Simulation summary

Within EAM (force field), W2Co3Ag3 [Amm2] (strained +2.25% in shear between [100] and [001]) (remark: doubtful: the cells may differ in a second way, such as a distortion that only some of them made, so their differences needn't come from the stated change) is found to have a strain energy per atom of -28.91 meV atom⁻¹ and a shear stress of -2.653 GPa.
NaGaTe2 [P-4m2] (+0.5% (001) biaxial strain) was studied in vdW-DF-C09, where its strain energy per atom equals 0.235 meV atom⁻¹ and its average in-plane normal stress (+ tensile, − compressive) equals 0.203 GPa.